Simulation summary

formula	system	method	remark	result
CCHC adsorbed on Al-terminated Al3Ti(110)	-	rev-vdW-DF2	-	shortest C–Al bond length between adsorbate and surface 1.93 Å; shortest C–Ti bond length between adsorbate and surface 2.24 Å; C–C bond length in the adsorbate 1.41 Å; d_C–H of the adsorbed species 1.11 Å
Al(CH$_{3}$)$_{3}$Cl adsorbed on θ-CuAl$_{2}$(001) with Al termination	-	rev-vdW-DF2	some starts fell apart, so it may be short-lived	shortest C–Al bond length between adsorbate and surface 2.46 Å; shortest Cl–Al bond length between adsorbate and surface 2.35 Å; maximum Al–C bond distance in the adsorbate 2.04 Å; d_Al–Cl of the adsorbed species 2.42 Å
ring-C6 adsorbed on Al-terminated RuAl(100)	ring-C6: a ring of bare carbon atoms	rev-vdW-DF2	-	shortest C–Al bond length between adsorbate and surface 2.07 Å; shortest C–Ru bond length between adsorbate and surface 2.23 Å; max. C-C bond length (adsorbate) 1.49 Å
CCC on the Al/Sc-terminated (111) surface of Al$_{3}$Sc	-	rev-vdW-DF2	-	shortest C–Al bond length between adsorbate and surface 2.04 Å; shortest C–Sc bond length between adsorbate and surface 2.20 Å; C–C bond length in the adsorbate 1.33 Å
Ti(CH3C(CH2)CH3)CpCl2 adsorbed on Al-terminated γ-TiAl(110)	-	rev-vdW-DF2	-	shortest C–Al bond length between adsorbate and surface 2.11 Å; shortest Cl–Al bond length between adsorbate and surface 2.38 Å; maximum Ti–C bond distance in the adsorbate 2.40 Å; max. C-C bond length (adsorbate) 1.52 Å; maximum Ti–Cl bond distance in the adsorbate 2.54 Å
CH2 adsorbed on fluorinated α-Al2O3(0001), with 15.3 bridging F per nm²	coverage 0.73 per nm², intact	r²SCAN+rVV10	at best metastable, as a reacted form is lower in r2SCAN+rVV10; a bond of the surface opens	shortest bond from adsorbate C to surface Al 1.97 Å; shortest bond from adsorbate C to surface F 1.49 Å; largest C-H bond length change, adsorbed minus free molecule 0.011 Å
Mo(CO)6 adsorbed on bare NiAl(110)	coverage 1.08 per nm², intact	r²SCAN+rVV10	at best metastable, as a reacted form is lower in r2SCAN+rVV10	shortest bond from adsorbate C to surface Al 2.31 Å; shortest bond from adsorbate O to surface Al 1.98 Å; shortest bond from adsorbate C to surface Ni 1.81 Å; largest Mo-C bond length change, adsorbed minus free molecule 0.165 Å; largest C-O bond length change, adsorbed minus free molecule 0.098 Å
CHCHCC adsorbed on Al-terminated Al3Ta(110)	-	rev-vdW-DF2	-	shortest C–Al bond length between adsorbate and surface 1.96 Å; shortest C–Ta bond length between adsorbate and surface 2.32 Å; max. C-C bond length (adsorbate) 1.43 Å; maximum C–H bond distance in the adsorbate 1.10 Å